{"formula": "Bi2S2Se", "sg": "R-3m", "xc": "r2SCAN+rVV10", "shear modulus G [GPa]": 20.7, "E [GPa]": 51.9, "Poisson ratio (ν)": 0.25, "volumetric mass density [g/cm3]": 6.86, "bulk modulus B [GPa]": 30.7, "universal elastic anisotropy (A_U)": 1.7}
{"formula": "CuLaPt4", "sg": "P-6m2", "xc": "DFT (r2SCAN)", "shear modulus G [GPa]": 59.8, "E [GPa]": 161, "Poisson ratio (ν)": 0.35, "volumetric mass density [g/cm3]": 15, "bulk modulus B [GPa]": 179, "universal elastic anisotropy (A_U)": 0.05}
{"formula": "GaRuV", "sg": "I4mm", "xc": "DFT (r2SCAN)", "shear modulus G [GPa]": 98.7, "E [GPa]": 256, "Poisson ratio (ν)": 0.30, "volumetric mass density [g/cm3]": 9.09, "bulk modulus B [GPa]": 211, "universal elastic anisotropy (A_U)": 0.82}
{"formula": "Cs2PtCl4", "sg": "P4/mmm", "xc": "r2SCAN+rVV10", "shear modulus G [GPa]": 7.7, "E [GPa]": 19.3, "Poisson ratio (ν)": 0.26, "volumetric mass density [g/cm3]": 4.02, "bulk modulus B [GPa]": 12.6, "universal elastic anisotropy (A_U)": 0.64}
{"formula": "C18H20N4O4", "sg": "P1", "xc": "r2SCAN+rVV10", "shear modulus G [GPa]": 6.2, "E [GPa]": 16.5, "Poisson ratio (ν)": 0.33, "volumetric mass density [g/cm3]": 1.47, "bulk modulus B [GPa]": 15.4, "universal elastic anisotropy (A_U)": 2.7}
{"formula": "DyZn2", "sg": "Imma", "xc": "DFT (r2SCAN)", "shear modulus G [GPa]": 43.8, "E [GPa]": 110, "Poisson ratio (ν)": 0.25, "volumetric mass density [g/cm3]": 8.32, "bulk modulus B [GPa]": 73.6, "universal elastic anisotropy (A_U)": 0.26}
{"formula": "α-silver(II) sulphate", "sg": "C2/c", "xc": "DFT (r2SCAN)", "shear modulus G [GPa]": 20.9, "E [GPa]": 52.3, "Poisson ratio (ν)": 0.25, "volumetric mass density [g/cm3]": 4.30, "bulk modulus B [GPa]": 29.7, "universal elastic anisotropy (A_U)": 2.4}
{"formula": "ordered LaTe0.5Se0.25S0.25", "sg": "P2/m", "xc": "r2SCAN+rVV10", "shear modulus G [GPa]": 33.1, "E [GPa]": 85.6, "Poisson ratio (ν)": 0.29, "volumetric mass density [g/cm3]": 6.35, "bulk modulus B [GPa]": 68.6, "universal elastic anisotropy (A_U)": 2.9}
{"formula": "As3In3La10", "sg": "P-62m", "xc": "DFT (r2SCAN)", "shear modulus G [GPa]": 25.8, "E [GPa]": 66.0, "Poisson ratio (ν)": 0.28, "volumetric mass density [g/cm3]": 6.38, "bulk modulus B [GPa]": 49.5, "universal elastic anisotropy (A_U)": 0.08}
{"formula": "Ni9S8", "sg": "Fm-3m", "experiment": "Ni9S8 (godlevskite, C222): density = 5.273 g/cm³ (calculated from X-ray cell)", "xc": "DFT (r2SCAN)", "shear modulus G [GPa]": 39.4, "E [GPa]": 105, "Poisson ratio (ν)": 0.33, "volumetric mass density [g/cm3]": 5.20, "bulk modulus B [GPa]": 103, "universal elastic anisotropy (A_U)": 0.02}
{"formula": "Al2InSc9", "sg": "P4/mmm", "xc": "DFT (r2SCAN)", "shear modulus G [GPa]": 44.8, "E [GPa]": 110, "Poisson ratio (ν)": 0.22, "volumetric mass density [g/cm3]": 3.55, "bulk modulus B [GPa]": 65.9, "universal elastic anisotropy (A_U)": 0.22}
{"formula": "InPt2RhSn2Y3", "sg": "Amm2", "xc": "DFT (r2SCAN)", "shear modulus G [GPa]": 48.4, "E [GPa]": 127, "Poisson ratio (ν)": 0.32, "volumetric mass density [g/cm3]": 9.60, "bulk modulus B [GPa]": 114, "universal elastic anisotropy (A_U)": 0.83}
{"formula": "Ce7O12", "sg": "R-3", "xc": "r2SCAN+U", "shear modulus G [GPa]": 59.6, "E [GPa]": 157, "Poisson ratio (ν)": 0.32, "volumetric mass density [g/cm3]": 6.54, "bulk modulus B [GPa]": 146, "universal elastic anisotropy (A_U)": 0.06}
{"formula": "Mn3Ni12Ta", "sg": "P4/mmm", "xc": "DFT (r2SCAN)", "shear modulus G [GPa]": 99.6, "E [GPa]": 255, "Poisson ratio (ν)": 0.28, "volumetric mass density [g/cm3]": 9.55, "bulk modulus B [GPa]": 196, "universal elastic anisotropy (A_U)": 0.81}
{"formula": "C5H4LiNO3S", "sg": "P-1", "xc": "r2SCAN+rVV10", "shear modulus G [GPa]": 7.8, "E [GPa]": 20.8, "Poisson ratio (ν)": 0.33, "volumetric mass density [g/cm3]": 1.74, "bulk modulus B [GPa]": 18.8, "universal elastic anisotropy (A_U)": 2.3}
{"formula": "Ga2Se2Te", "sg": "Cc", "xc": "r2SCAN+rVV10", "shear modulus G [GPa]": 20.2, "E [GPa]": 50.1, "Poisson ratio (ν)": 0.24, "volumetric mass density [g/cm3]": 5.16, "bulk modulus B [GPa]": 31.1, "universal elastic anisotropy (A_U)": 0.37}
{"formula": "InMg4Ni", "sg": "Immm", "xc": "DFT (r2SCAN)", "shear modulus G [GPa]": 23.0, "E [GPa]": 59.6, "Poisson ratio (ν)": 0.30, "volumetric mass density [g/cm3]": 3.72, "bulk modulus B [GPa]": 48.6, "universal elastic anisotropy (A_U)": 1.3}
{"formula": "TaP4S5Cl5", "sg": "P-1", "xc": "r2SCAN+rVV10", "shear modulus G [GPa]": 5.9, "E [GPa]": 15.3, "Poisson ratio (ν)": 0.30, "volumetric mass density [g/cm3]": 2.86, "bulk modulus B [GPa]": 12.7, "universal elastic anisotropy (A_U)": 1.5}
{"formula": "Fe6Si", "sg": "R-3m", "xc": "DFT (r2SCAN)", "shear modulus G [GPa]": 61.6, "E [GPa]": 164, "Poisson ratio (ν)": 0.33, "volumetric mass density [g/cm3]": 7.50, "bulk modulus B [GPa]": 164, "universal elastic anisotropy (A_U)": 6.0}
{"formula": "Co2Ga2Ir2MnTi", "sg": "P-4m2", "xc": "DFT (r2SCAN)", "shear modulus G [GPa]": 87.4, "E [GPa]": 230, "Poisson ratio (ν)": 0.31, "volumetric mass density [g/cm3]": 11.7, "bulk modulus B [GPa]": 206, "universal elastic anisotropy (A_U)": 1.3}
{"formula": "OPtZr6", "sg": "P-1", "xc": "DFT (r2SCAN)", "shear modulus G [GPa]": 49.3, "E [GPa]": 129, "Poisson ratio (ν)": 0.31, "volumetric mass density [g/cm3]": 8.13, "bulk modulus B [GPa]": 113, "universal elastic anisotropy (A_U)": 0.88}
{"formula": "FeTaTe2", "sg": "Cm", "xc": "r2SCAN+rVV10", "shear modulus G [GPa]": 21.7, "E [GPa]": 56.2, "Poisson ratio (ν)": 0.30, "volumetric mass density [g/cm3]": 8.40, "bulk modulus B [GPa]": 32.3, "universal elastic anisotropy (A_U)": 4.7}
{"formula": "BiNO5Sr", "sg": "Cm", "xc": "DFT (r2SCAN)", "shear modulus G [GPa]": 22.9, "E [GPa]": 59.3, "Poisson ratio (ν)": 0.29, "volumetric mass density [g/cm3]": 5.41, "bulk modulus B [GPa]": 46.8, "universal elastic anisotropy (A_U)": 0.70}
{"formula": "BiSb3Y4", "sg": "Pm-3m", "xc": "r2SCAN+rVV10", "shear modulus G [GPa]": 40.2, "E [GPa]": 99.7, "Poisson ratio (ν)": 0.24, "volumetric mass density [g/cm3]": 6.44, "bulk modulus B [GPa]": 64.4, "universal elastic anisotropy (A_U)": 1.1}